WC gives triclinic V$_{2}$BiGaO$_{8}$ in #2 an effective mass of electrons of 2.05 m_e.